{"compound": "amorphous InGaZnO4", "system": "O atom (bonded to 2 In and 1 Ga; to 1 In and 2 Ga without the defect; 3.38 Å from the defect) at interstitial H (charge -1; as a hydroxyl; nearest metals Ga at 2.3 Å, In at 2.4 Å, Ga at 2.4 Å, Ga at 2.6 Å and In at 3.0 Å)", "method": "r²SCAN", "remark": "not checked against measurements; a learned potential made the glass; metals trap two of the electrons, and in HSE06 such forms are almost never as stable as charge +1; includes a lasting rearrangement of the glass; without the cell's charged background, about 0.2 eV higher per unit of positive charge; with the core hole its sign may differ", "O 1s binding energy shift without final-state effects, relative to the O average in the defect-free film [eV]": -0.55, "initial-state O 1s core-level binding energy shift relative to the same atom in the defect-free structure [eV]": -0.61}